crystal & space group & system & functional & remark & result \\
\hline
HoVB4 & Pbam & - & DFT-r2SCAN & 4f moments left out & net spin moment 0.0 Bohr magnetons per atom \\
Ba2Sr(CO3)3 & #186 & (10-14) facet & DFT-r2SCAN & may be polar & γ_surf 0.7 J/m^2 \\